First-principles data

Crystal	System	Theory	Remark	Initial-state O 1s core-level binding energy shift relative to the O average in the defect-free film [eV]	O 1s binding energy shift without final-state effects, relative to the same atom in the absence of the defect [eV]
amorphous Ga-Zn-O with Ga:Zn = 1:1	O atom (bonded to 1 Ga and 2 Zn; 3.53 Å from the defect) at interstitial H (charge -1; as H on metal; nearest metals Zn at 1.6 Å, Zn at 1.8 Å, Ga at 3.1 Å, Ga at 3.2 Å and Zn at 3.3 Å)	r2SCAN meta-GGA	not checked against measurements; a learned potential made the glass; usually not the lowest form at this charge; without the cell's charged background, about 0.2 eV higher per unit of positive charge; with the core hole its sign may differ	-0.81	0.14
amorphous 2:1:3 indium-gallium-zinc oxide	O atom (bonded to 1 In, 1 Ga and 2 Zn; 3.04 Å from the defect) at an O vacancy with one H 3.6 Å away (charge -1; as H on metal; the missing O was bonded to 1 In, 2 Ga and 1 Zn; the metals nearest to the vacant site are Ga at 1.3 Å, In at 1.7 Å, Zn at 2.7 Å, Ga at 3.1 Å and Zn at 3.3 Å)	r2SCAN meta-GGA	not checked against measurements; a learned potential made the glass; metals trap two of the electrons, and in HSE06 such forms are almost never as stable as charge +1; without the cell's charged background, about 0.2 eV higher per unit of positive charge; with the core hole its sign may differ	0.43	-0.20
amorphous In-Ga-O with In:Ga = 1:2	O atom (bonded to 2 In and 1 Ga; 3.79 Å from the defect) at an O vacancy holding one H (charge +1; as H on metal; the missing O was bonded to 3 Ga; nearest metals Ga at 1.6 Å, Ga at 2.8 Å, Ga at 2.9 Å, In at 3.1 Å and Ga at 3.5 Å)	r2SCAN meta-GGA	not checked against measurements; a learned potential made the glass; without the cell's charged background, about 0.2 eV higher per unit of positive charge; with the core hole its sign may differ	-0.21	-0.05
amorphous Ga-Zn-O with Ga:Zn = 2:1	O atom (bonded to 2 Ga and 1 Zn; 3.76 Å from the defect) at an O vacancy holding two H (charge 0; as two H on metals; the missing O was bonded to 2 Ga and 2 Zn; nearest metals Ga at 2.2 Å, Ga at 2.4 Å, Zn at 2.5 Å, Zn at 2.6 Å and Ga at 3.6 Å)	r2SCAN meta-GGA	not checked against measurements; a learned potential made the glass; with the core hole its sign may differ	-0.39	-0.20